Simulation summary

HSEsol gives ScPoBr [Pmmn] a calculated lowest direct band-gap energy E_dir of 0.979 eV.
hybrid DFT (HSE06) gives a (110)-oriented WIr2Ga surface [P4/mmm] (thickness t = 10.0 Å) a work function φ of 4.7 eV.
DFT-PBEsol gives Fe2CoNi3 [Cmmm] a density of electronic states g(E) within roughly 0.2 eV on either side of the Fermi level of 0.738 states/eV per atom, a spin polarisation in the vicinity of the Fermi level of -55.93 %, a Hill shear modulus of 108.6 GPa, a VRH-averaged elastic modulus E of 279.9 GPa, a highest spin magnetic moment among all atomic sites of 2.684 μB and a ν (Hill average) of 0.289.
DFT (r2SCAN) gives the (111) surface of Cu3Sn [Pm-3m] (4.4 Å film) a specific surface energy of 0.9 J/m².
SevenNet-l3i5 (machine-learned potential) predicts that a neutral Pd vacancy (site 1 of 2) in Pd3NiS4 [P4_2/m] (32-atom simulation cell, with respect to the elemental phases) has a defect formation enthalpy ΔH_f of 1.4 eV.
HISS gives a (100)-oriented BaAgCuSb2 surface [P4/nmm] (thickness t = 7.1 Å) (remark: doubtful: it includes the strain energy of another functional's geometry) a specific surface energy of 0.6 J/m².
DFT-PBEsol predicts that Zr6MnSi2 [P31m] has a density of electronic states g(E) within roughly 0.4 eV on either side of the Fermi level of 1.002 states/eV per atom.
vdW-DF-cx predicts that a (100)-oriented MgHf2Ni2 surface [P4/mbm] (thickness t = 14.4 Å) has a work function φ of 4.0 eV.
PET-OMAD-S (machine-learned potential) gives KNaCuS2 [Cmc2_1] an E_form of -0.7 eV atom⁻¹.
hybrid DFT (HSE06) predicts that a (010)-oriented MoBiO4 surface [Pnc2] (thickness t = 8.1 Å) (remark: doubtful: this k-mesh is coarse for a metal) has an electron affinity (EA) of 3.9 eV.
r²SCAN+D3(BJ) predicts that diphosphorus trisulfide (P2S3) [Pmn2_1] has an average electron effective mass of 1.32 m_0.
PET-OMat-S (machine-learned potential) predicts that NbMn4P2 [P4_2/mnm] has a bulk modulus K of 207 GPa.
r²SCAN+D3(BJ) predicts that SbAt3 [R-3] has a lattice parameter along the a axis of 7.619 Å and a length of lattice vector c of 21.14 Å.
hybrid DFT (HSE06) gives a Na substitutional on Sr (10-fold site) in strontium orthovanadate (Sr3V2O8) [R-3m] (substitution level 1/6) (remark: doubtful) a net spin magnetic moment per cell of 0.500 μB and a highest spin magnetic moment among all atomic sites of 0.210 μB.
DFT (r2SCAN) predicts that a (11-20) film of ScInS2 (about 7 Å thick (on the ordered crystal's own axes), with Te for the outermost S) has an ionization potential of 4.8 eV.
DFT-PBEsol gives a (11-20)-oriented MgSn4Te5 surface [R-3m] (thickness t = 6.6 Å) a specific surface energy of 0.5 J/m².